With r2SCAN ΔSCF on r2SCAN+rVV10 geometries, we obtain for a surface Si atom (bonded to 2 Si, and to 2 F of the adsorbate; level with the adsorbate-free surface's top heavy atom) beside reacted SF6 (split into F4S (with no bond to the surface) and 2 × F (on Si)) on dimerized Si(100) (2×1) with a monolayer of H, one on each dimer atom (surface coverage 0.85 nm⁻²) (remark: its lab check passed, but had no case like this; other products may be lower) a Si 2p3/2 binding energy (referenced to the vacuum level of the adsorbate-free surface, calibrated to one measured line) of 106.23 eV, a Si 2p3/2 CLS relative to the substrate component of 2.38 eV, a ΔBE_initial(Si 2p3/2) vs. substrate peak of 1.49 eV and a Si 2p3/2 final-state shift vs. the substrate line of 0.89 eV.